Simulation summary

formula  system  functional  remark  ¹⁷O QCC (C_Q) [MHz]
a-InGaZnO4 at a low density of 5.53 g/cm³  O atom (bonded to 2 In and 1 Ga; 2.69 Å from the defect) at an O vacancy holding one H (charge +1; as H on metal; the missing O was bonded to 1 In, 1 Ga and 2 Zn; nearest metals Ga at 1.9 Å, Zn at 2.0 Å, In at 2.3 Å, Zn at 2.6 Å and Ga at 3.5 Å)  LAK on r2SCAN geometries  such values missed their lab check; a learned potential made the glass  4.26